Li₂MnGeSe₄ (space group No. 31) / r²SCAN / lithium electric field gradient (Vzz) -0.041 ×10²¹ V/m² / EFG asymmetry (Li) 0.61 / Li NQCC (absolute value) 0.040 MHz / Li NQR frequency ν_NQR (highest line) 0.021 MHz / manganese electric field gradient (Vzz) 1.17 ×10²¹ V/m² / EFG asymmetry (Mn) 0.15
Hf4VSn3 (space group I4/mcm) / r²SCAN / mean Bader effective charge QB of Hf 1.00 e / mean Bader effective charge QB of V 0.57 e / mean Bader effective charge QB of Sn -1.52 e
LiCaBO3 (space group Pbca) / r²SCAN+SOC / spin splitting of the valence band 0.00 meV / α (VB spin splitting) 0.00 eV Å / conduction-band spin splitting 0.00 meV / conduction-band spin-splitting constant α 0.00 eV Å
C6H10N20O6 (space group P-1) / r²SCAN+rVV10 / shortest H–N distance 1.01 Å / shortest O–N distance 1.22 Å / shortest C–N distance 1.31 Å / shortest N–N distance 1.31 Å